Computed values

With harmonic transition-state theory on optB88-vdW//rev-vdW-DF2, we obtain for the surface step Rh(hfac)* + O* → Rh(CF₃C(O)CC(CF₃)O)* + OH* on Rh(100) (hfac: hexafluoroacetylacetonate) (remark: the same calculation in rev-vdW-DF2 missed its lab check on barriers; a bond is so stretched that an adsorbate may be little more than its pieces; the barrier may be too low, as DFT didn't follow the whole path) a log10 of the forward rate constant in site⁻¹ s⁻¹ at 200 °C and unit coverages of 0.1, a log10 of the forward rate constant in site⁻¹ s⁻¹ at 300 °C and unit coverages of 2.3 and a log10 of the forward rate constant in site⁻¹ s⁻¹ at 400 °C and unit coverages of 3.8. Calculations on tellurium on the oxygen site (Te_{O}) in zinc(II) oxide (ZnO) (net magnetization 0 μB (q = +6), 1 μB (q = +5)) with r²SCAN + one-dimensional multiphonon theory with HSE06 coupling (remark: the same atoms are lower as another defect; it has rearranged away from the named sites; one charge is never the lowest (negative U); an unsure charge correction; one vibration describes it poorly; from an extrapolated curve; other routes probably dominate; such values missed their lab check badly, and real capture can be far faster) yield an electron trapping cross-section at 300 K, direct multiphonon mechanism, trap charge +6 before capture of 8.6e-20 cm². Calculations on the aqueous cleavage of the Si-N bond of Si(OH)3-N(CH3)SiH3 (a cluster model of SiCN) by OH⁻ (3 further explicit waters, etchant at 1 mol/L, associative path) with ωB97M-V/C-PCM//B3LYP-D4 (remark: this method missed its lab check) yield a relative Gibbs energy of the post-reaction complex (25 °C, separated reactants as zero) of -44.9 kJ mol⁻¹. Calculations on the hydrogen-scandium pair (Hᵢ–Sc_{Zr}) in m-zirconium oxide (charge +1, spin 1/2, about C1 symmetry, nucleus: Zr with 7 O at 2.02 to 2.29 Å, 2.18 Å from the atom with the most spin) with r²SCAN on HSE06 geometries (remark: a lower, rearranged state exists) yield a ⁹¹Zr quadrupole coupling constant C_Q of 21.7 MHz and a spin density integrated over the atom's Voronoi cell of -0.015 electrons. Calculations on the combined attack of HF and H₃O⁺ on a Ti(OH)₂F-OTi(OH)₃ cluster representing TiO₂ with Ti–O bond rupture in aqueous medium (with 3 extra waters treated explicitly, 1 mol L⁻¹ preassembled etchant, metal first coordinates the incoming group) with r²SCAN-D4/SMD//B3LYP-D4 (remark: this method missed its lab check; includes the metal's uptake of water; the metal may hold too few waters; forms with a further bridge, which can be much lower, were left out) yield a G(reactant complex) − G(separated reactants) at 25 °C of -43.2 kJ mol⁻¹, a Gibbs free energy of the first transition state (Ti-F bond formation and H transfer) relative to the separated reactants at 25 °C of -20.2 kJ mol⁻¹, a Gibbs free energy of the intermediate (bond intact, new non-water ligand on the metal) relative to the separated reactants at 25 °C of -81.9 kJ mol⁻¹, a Gibbs free energy of TS2 (Ti–O bond cleavage) relative to the separated reactants at 25 °C of -17.5 kJ mol⁻¹ and a relative Gibbs energy of the post-reaction complex (25 °C, separated reactants as zero) of -41.1 kJ mol⁻¹. With DFT (r2SCAN), we obtain for an O atom (bonded to 3 In and 1 Ga; 3.39 Å from the defect) at interstitial H (charge +1; as a hydroxyl; nearest metals In at 2.4 Å, In at 2.4 Å, In at 2.7 Å, Ga at 2.7 Å and Ga at 2.9 Å) in In-Ga-O in the amorphous phase (In:Ga at. ratio 2:1) (remark: such values missed their lab check; a learned potential made the glass) a nuclear quadrupole coupling constant C_Q of ¹⁷O of -2.57 MHz and an electric field gradient asymmetry parameter of 0.20. Calculations on Cd on Ti's site in TiB2 (P6/mmm) (rich limits set by the pure elements or spontaneous vacancies, ignoring other compounds) with optB86b-vdW on r²SCAN geometries (remark: not checked against measurements; may not be converged with the cell's size) yield a dissolution energy of Cd from bulk Cd (Ti-rich) of 6.78 eV and a dissolution energy of Cd from bulk Cd (B-rich) of 3.49 eV. With transition-state theory on r²SCAN+rVV10, we obtain for the etch step (*N)2Si(OH)2 + H2O(g) → (*N)Si(OH)3 + *NH (H2O breaking the Si-N back bond; once the site has reacted with 1 H2O) on amorphous Si₃N₄ slab bearing 4.3 NH₂ and 4.3 NH per square nanometer of surface (Si center, neighbors before reaction O (1.65 Å), O (1.66 Å), N (1.74 Å) and N (1.74 Å), scission of the 1.74 Å bond, 1.16 nm² cell) (remark: this method missed its lab check on barriers; its edge-sharing tetrahedra may be unusually reactive; one patch of a glass that a learned potential made; one site of one small amorphous model; the surface is metastable, as it has a lower form) a log₁₀ of the barrier-crossing rate (s⁻¹ per free site) from the gas phase at 250 °C and 1 Torr of -6.1, a log₁₀ of the barrier-crossing rate (s⁻¹ per free site) from the gas phase at 600 °C and 1 Torr of -2.9, a log10(k/s⁻¹) for barrier crossing from the adsorbed state at 25 °C of -13.1, a log10(k/s⁻¹) for barrier crossing from the adsorbed state at 250 °C of -2.0 and a log10(k/s⁻¹) for barrier crossing from the adsorbed state at 600 °C of 4.0. With DFT (r2SCAN), we obtain for an O atom (neighbours Ga at 1.84 Å (which has 4 O), Zn at 1.86 Å (4 O), Zn at 1.94 Å (4 O); 2.43 Å from the defect) at an O vacancy with one H 2.1 Å away (charge -1; as H on metal; the missing O was bonded to 1 Ga and 3 Zn; the metals nearest to the vacant site are Ga at 1.7 Å, Zn at 1.8 Å, Zn at 2.0 Å, Zn at 2.6 Å and Zn at 2.7 Å) in amorphous InGaZnO₄ quenched at 270 K/ps (remark: such values missed their lab check; a learned potential made the glass; it may ionize in a larger cell; metals trap two of the electrons, and in HSE06 such forms are almost never as stable as charge +1; includes a lasting rearrangement of the glass) a nuclear quadrupole coupling constant C_Q of ¹⁷O of 5.04 MHz and an electric field gradient asymmetry parameter of 0.46. Calculations on Cl adsorbed as a single atom on CoSi(100) with Co/Si termination and 4.3 PF₃ units per nm² preadsorbed (A = 1.17 nm²) with rev-vdW-DF2 yield a shortest adsorbate-to-substrate Cl–Si bond distance of 2.21 angstrom and a shortest adsorbate-to-substrate Cl–Co bond distance of 2.38 angstrom. Calculations on a shorted capacitor with a tetragonal BaTiO₃ (001) ferroelectric layer (P4mm) on SrRuO₃(001) with SrO termination and under Ag(001) (17-cation-plane film with TiO₂ terminations, cubic-perovskite SrRuO₃ and fcc Ag matched to the film in-plane lattice, sharp interfaces, single domain, P pointing toward the bottom interface after spontaneously switching from the opposite state) with LDA on r²SCAN+rVV10 geometries (remark: the same calculation in HSE06 missed its lab check; sensitive to spin; carriers spilled into the film in r2SCAN+rVV10, so barriers and fields reflect a pinned band edge, not the interface) yield a φ_Bn at the interface where P points from the electrode into the film of -0.07 eV, an electron Schottky barrier height with polarization pointing toward the interface of 0.00 eV, a hole barrier Φ_h at the interface with negative bound polarization charge of 1.85 eV and a φ_Bp at the interface where P points from the film into the electrode of 1.78 eV. With ωB97X-D3(BJ), we obtain for the gas-phase abstraction Mo(PhMe)2 + CH3 → Mo(cyclo[C(CH2)CHCHCHCHCH])(PhMe) + CH4 a ΔS of reaction at 1 bar and 298 K of 9.7 J/(mol K) and a vibrational zero-point term in Δ_rH of 6.8 kJ mol⁻¹.